Hf1 S4 Sn1 (P2_1/c, No. 14) | PET-OMat-S (machine-learned potential) | V/N 22.9 Å3/atom
Pd3Au2InSn2 (Pmm2) | PBEsol | formation energy from the elements -0.30 eV atom⁻¹
Bi2 Ge2 Te5 (R3m, No. 160), -1% (0001) biaxial strain | LDA (remark: doubtful: the gap is so narrow that the bands may be crossed or inverted) | computed Eg (direct) 0.390 eV
half-Heusler IrMnSb (F-43m), +2.25% biaxial strain in the (111) plane | WC | net spin moment 1.03 μ_B/atom [measured: unstrained IrMnSb (C1_b half-Heusler, F-43m): saturation moment per atom = 1.27 μB]
Cu1 In1 O6 V2 (P4/mmm, No. 123) | PBE | density of electronic states g(E) within roughly 0.2 eV on either side of the Fermi level 0.364 states/eV per atom | spin polarisation in the vicinity of the Fermi level 1.47 %
SnSi7C8 (R3m), +2% biaxial strain in the (0001) plane | PBE | (0001) out-of-plane strain -0.419 %
S3 Se3 Sn2 W1 (P3m1, No. 156) | rev-vdW-DF2 | formation energy from the elements -0.35 eV atom⁻¹
Mo2SeS3 (P3m1), +1.6% biaxial strain in the (0001) plane | rev-vdW-DF2 | unit-cell edge length a 3.251 angstrom | c-axis lattice parameter 12.41 angstrom | crystal density 5.366 g/cc | avg. NN distance rNN 2.444 angstrom | shortest Mo nearest-neighbour distance 2.420 angstrom | longest center-to-vertex distance in the Mo coordination polyhedron 2.537 angstrom
wurtzite ZnSe (P63mc) | PBEsol | softest optical mode frequency at q = 0 (negative if unstable) 51.01 cm^-1
Si2 V1 (P6_422, No. 181), lattice parameters set to NbSi2 values | r2SCAN | avg. NN distance rNN 2.581 angstrom | ⟨dNN⟩ (V site, 10-fold coordination) 2.703 angstrom
Ge1 Hf2 O8 Sn1 (Immm, No. 71) | r²SCAN+rVV10 | CBM effective mass 0.37 mₑ
Au1 Cr1 F8 K2 (Immm, No. 71) | PBE+U | V/N 17.0 Å3/atom
ordered Si0.5Ge0.5O2 (P-4m2, No. 115) | r2SCAN | computed Eg 3.50 eV
ordered In0.5Ga0.5S (P-6m2, No. 187), lattice parameters set to InGaSe2 values | PBE+D3(BJ) | computed Eg 0.55 eV
B4 K1 Na7 O10 (P1, No. 1) | PBE | crystal density 2.472 g/cc | avg. NN distance rNN 1.743 angstrom | unit-cell edge length a 6.377 angstrom | unit cell dimension b 6.801 angstrom | c-axis lattice parameter 6.889 angstrom | ⟨dNN⟩ (K site, 4-fold coordination) 2.661 angstrom
ordered In0.5Al0.5N (Pna2_1, No. 33) | HSE06@PBE | computed Eg 2.73 eV [measured: In0.5Al0.5N (alloy, wurtzite, P63mc): optical gap = 2.56 eV (film, sputtered on sapphire, degenerate n-type 10^20-10^21 cm-3, Burstein-Moss shifted)]